Simulation summary

Compound; System; Functional; Remark; Initial-state Bader charge of Rh (no core hole) [e]; Bader charge on core-ionised Rh, counting the hole's positive charge [e]
bare Rh(111); "surface Rh atom (bonded to 9 Rh, and to S of the adsorbate; 0.1 Å above the adsorbate-free surface's top heavy atom; one of 2 alike) beside intact adsorbed H2S, coverage 1.01 per nm²"; r²SCAN on r²SCAN+rVV10 geometries; at best metastable, as a reacted form is lower; -0.01; -0.11